DFT results

formula & space group & case & method & density of states within about 0.4 eV of the Fermi energy [states/eV per atom] \\
\hline
Au₄InSb & P2/c & - & HSEsol & 0.307 \\
purple plague (AuAl₂) & Fm-3m & Ga_Al center, 1/16 substitution & PBEsol & 0.290 \\